a shorted capacitor of polar (Pca21) Hf0.5Zr0.5O2 (001) between Ta-ended TaN(111) electrodes, 8 cation planes thick, ordered alloy, rock-salt TaN strained to fit the film, abrupt single-domain model, polarization counted from cubic fluorite, with 1/2 N added for each outermost cation at its top interface, polarized toward the top interface
functional: TASK on r2SCAN+rVV10 geometries
remark: not checked against measurements; an electrode reconstructed; the film became distorted at an interface; an electrode reconstructed in the reference capacitor
ΔΦBn (top interface, vs. stoichiometric interface): -0.88 eV

a shorted capacitor of polar (Pca21) ZrO2 (001) between Ti-ended TiN(111) electrodes, 8 cation planes thick, rock-salt TiN strained to fit the film, abrupt single-domain model, polarization counted from cubic fluorite, with 1/2 O removed for each outermost cation at its top interface, polarized away from the top interface
functional: TASK on r2SCAN+rVV10 geometries
remark: not checked against measurements; a band edge is near the Fermi level in r2SCAN+rVV10, so carriers may spill into the film in the reference capacitor; electrons in the film probably pin an interface's barrier in the reference capacitor
ΔΦBn (top interface, vs. stoichiometric interface): 0.01 eV